DFT results

With r2SCAN, we obtain for interstitial fluorine (Fᵢ) in tetragonal TiBaO₃ (remark: the perfect host is probably unstable at 0 K; the guest may have taken a host atom's site) a Bader charge of the F atom in charge state +2 of -0.81 e.